Calculations on a (10-11)-oriented AlB2-type ScB<sub>2</sub> surface (8.5 Å slab) with DFT (LDA) yield a density of states within about 0.2 eV of the Fermi level of 0.334 states/eV per atom.

With DFT (r2SCAN), we obtain for a neutral Bi-on-La antisite (next to 2 Bi, 8 La and 2 Sn) in La6SnBi [P4/mmm] (32-atom cell, from the pure elements) a formation energy of -1.10 eV.

Calculations on a (110)-oriented In1 Ru1 Sc2 surface [P4/mmm] (9.2 Å slab) with AM05 yield a work function of 3.47 eV.

Calculations on Rh incorporated on the Nb sublattice in cubic Laves phase NbCo<sub>2</sub> (1-in-8 replacement) with hybrid DFT (HSE06) yield a spin polarisation near the Fermi level of 8.89 % and a largest spin moment on one atom of 2.283 μB.

With DFT (r2SCAN), we obtain for Lu incorporated on the Hf sublattice in F6 Hf1 Ti1 [Fm-3m] (1-in-4 replacement) (remark: doubtful: the run may have ended in a false, metastable or unconverged electronic or spin state) a density of states within about 0.4 eV of the Fermi level of 0.380 states/eV per atom.

With SOGGA11, we obtain for Al1 Cu1 Pt1 Ti2 [Amm2] a density of states within about 0.4 eV of the Fermi level of 0.967 states/eV per atom.

With HISS, we obtain for Ga5 Mg1 [R32] (remark: doubtful) a density of states within about 0.4 eV of the Fermi level of 0.290 states/eV per atom.

With hybrid DFT (HSE06), we obtain for a (110)-oriented Ca1 S3 Sn2 surface [I4/mmm] (8.6 Å slab) a calculated band gap of 1.14 eV.

Calculations on Ge substituting for As in Rb2SnAs2 [Ibam] (1 in 12) with hybrid DFT (HSE06) yield a lattice constant a of 7.546 Å, a lattice constant b of 14.15 Å, a lattice constant c of 6.994 Å, a mean distance from the doped site to its 2 nearest neighbours of 2.700 Å and a change in volume per atom of 0.654 %.

With DFT (r2SCAN), we obtain for Si incorporated on the As sublattice (site 4 of 4) in As7 Ga6 In1 [Imm2] (1-in-14 replacement) a substitution energy of 1.58 eV.

Calculations on Al3 Sn1 V12 [Pmmm] with DFT (LDA) yield a density of states within about 0.4 eV of the Fermi level of 1.348 states/eV per atom.

Calculations on Al1 Co2 Fe2 [R-3m] with MACE-MPA-0 (machine-learned potential) yield a formation energy of -0.25 eV per atom.

Calculations on Pt incorporated on the Si sublattice in ThSi2-type YSi<sub>2</sub> (1-in-20 replacement) with PET-OMAD-S (machine-learned potential) yield a substitution energy of -2.77 eV.

Calculations on Ni incorporated on the Fe sublattice in D019 Fe<sub>3</sub>Ge (8.33% Ni substitution) with MS0 yield a density of states within about 0.4 eV of the Fermi level of 0.573 states/eV per atom, a spin polarisation near the Fermi level of -10.36 %, a net spin moment of the cell of 26.36 μB and a largest spin moment on one atom of 2.530 μB.

Calculations on Co incorporated on the Ni sublattice (3-fold site) in Ag1 Ir1 Ni2 O6 [R3] (12.5% Co substitution) with DFT (LDA) yield a density of states within about 0.4 eV of the Fermi level of 0.811 states/eV per atom, a spin polarisation near the Fermi level of -5.23 %, a net spin moment of the cell of 0.880 μB and a largest spin moment on one atom of 1.521 μB.

With r²SCAN+rVV10, we obtain for Mn incorporated on the Si sublattice in chalcopyrite-type ZnSiP<sub>2</sub> (1-in-10 replacement) a net spin moment of the cell of 3 μB and a largest spin moment on one atom of 3.310 μB.

With DFT (r2SCAN), we obtain for a (100)-oriented As1 F1 La1 Rh1 surface [P4/nmm] (12.0 Å slab) a calculated band gap of 0.00 eV.

With HSE03, we obtain for Ca1 Ga5 Sc4 [P4/mmm] a density of states within about 0.2 eV of the Fermi level of 0.407 states/eV per atom.

With DFT (r2SCAN), we obtain for a (10-10)-oriented Rh4 Sc3 Zn1 surface [R-3m] (6.4 Å slab) a mean distance to the nearest neighbour of 2.582 Å, a distance between the film's outermost nuclei of 5.277 Å and a shortest distance between two atoms of 2.438 Å.

Calculations on Cs1 O1 Rb1 [R3m] with DFT (LDA) (remark: doubtful: it relaxed to a cell whose proportions differ from the given one's by over 8%) yield a lowest optical phonon at the zone centre (negative if imaginary) of 72.89 cm⁻¹.

With DFT (PBEsol), we obtain for a (010)-oriented Ge2 Se1 Sn1 Te2 surface [Cm] (6.3 Å slab) a calculated smallest direct gap of 0.584 eV.

Experiment gives AlY (Pm-3m) a = 3.754 Å (CsCl type, 298 K). Experiment gives AlY (Cmcm) a density of 3.921 g/cm³ (X-ray density). Calculations on CsCl-type AlY with DFT (PBEsol) yield a lattice constant a of 3.565 Å, a density of 4.249 g/cm³, a mean distance to the nearest neighbour of 3.087 Å and a shortest distance between two atoms of 3.087 Å.

Calculations on a (100)-oriented As1 F5 O1 Rb2 surface [I4mm] (11.8 Å slab) with DFT (r2SCAN) yield an electron affinity of 2.39 eV.

With hybrid DFT (HSE06), we obtain for W incorporated on the Sc sublattice in 2H-ScCuO<sub>2</sub> (1-in-8 replacement) (remark: doubtful: it includes the strain energy of another functional's geometry) a substitution energy of 6.72 eV.

Calculations on a neutral native N interstitial in Al2 N2 Ta1 Ti3 [P3m1] (32-atom supercell, referenced to the pure elements) with hybrid DFT (HSE06) (remark: doubtful: it includes the strain energy of another functional's geometry) yield a formation energy of -0.91 eV.

Calculations on Cr3 Fe1 Ta2 [R-3m] with DFT (r2SCAN) yield a net magnetic moment of 0.56 μB per atom.

Experimentally, undoped Mg2 O4 Si1 (forsterite, Pnma) has a band gap of 8.7 eV (300 K, normal-incidence specular reflectance). Calculations on N incorporated on the O sublattice in Mg2 O4 Si1 [I-42d] (1-in-24 replacement) with DFT (PBEsol) (remark: doubtful) yield a calculated widest gap near the Fermi level of 2.696 eV.

With DFT (r2SCAN), we obtain for Ga5 Ge6 O30 Sc7 [P1] a bulk modulus of 161 GPa.

Calculations on Be1 Cd1 Hg3 S5 [P1] with DFT (PBEsol) yield a volume of 22.4 Å³ per atom.

With hybrid DFT (HSE06), we obtain for a sheet of ZrTeS4 a calculated widest gap near the Fermi level of 1.787 eV and a calculated gap between filled and empty levels of 1.787 eV.

Calculations on the (100) surface of PtGaS [P21] (11.0 Å film) with DFT (r2SCAN) yield a mean distance to the nearest neighbour of 2.351 Å, a distance between the film's outermost nuclei of 9.343 Å and a shortest distance between two atoms of 2.246 Å.

With hybrid DFT (HSE06), we obtain for a neutral Zn vacancy (next to 4 Te) in HgZn3STe3 [P3m1] (32-atom cell, from the pure elements) (remark: doubtful: it includes the strain energy of another functional's geometry) a formation energy of 2.50 eV.